Computed values

| Crystal | Space group | Case | Theory | Volume [Å³/atom] |
|---|---|---|---|---|
| NaAgBaCoV2O8 | P3m1 | - | PET-OMat-S (machine-learned potential) | 14.2 |
| Mn2B3 | Cmcm, orthorhombic | spin polarisation off | DFT-PBEsol | 7.4 |
| YCoIn5 | P4/mmm, tetragonal | - | PET-OMat-S (machine-learned potential) | 22.6 |
| Pb2HfNbO6 | I4/mmm, tetragonal | - | DFT-PBEsol | 13.6 |
| RhNiAgIr3 | Amm2, orthorhombic | - | MACE-MPA-0 (machine-learned potential) | 14.7 |
| Cs3NbO4 | Imm2 | +0.75% biaxial strain in the (001) plane | vdW-DF | 27.9 |
| V2MoAl | P42/mmc | - | MS1 | 14.2 |
| RbTe | Pbam | - | hybrid DFT (HSE06) | 41.0 |
| CoFe3PdNi3 | Imm2, orthorhombic | - | DFT (r2SCAN) | 11.7 |
| Zn2Pd3Pt3 | Pmmm, orthorhombic | - | SevenNet-0 (machine-learned potential) | 15.2 |
| Fe2Pt3Ni2 | C2/m, monoclinic | - | DFT (r2SCAN) | 13.2 |
| KPtH3 | P63/mmc | - | PET-OMat-S (machine-learned potential) | 15.6 |